Calculated properties

formula	space group	theory	computed VBM–CBM gap [eV]	measured
Ba$_{3}$CrO$_{6}$	No. 36	HSE06	1.86	-
Bi3InS6	R3m	G0W0 with spin-orbit coupling	0.92	-
corundum-type In$_{2}$S$_{3}$	-	HSE06	1.40	In2S3 (β, I41/amd): band gap = 2.0 eV (direct)
Ti$_{4}$N	No. 10	r2SCAN	0.00	-
K$_{2}$TiO$_{3}$	No. 63	HSE06	5.18	-
Fe$_{2}$IrB$_{2}$	No. 127	r2SCAN	0.00	-
SrCoSi	No. 129	r2SCAN	0.00	-
Ca$_{2}$GaGeN	No. 11	r2SCAN+rVV10	0.09	-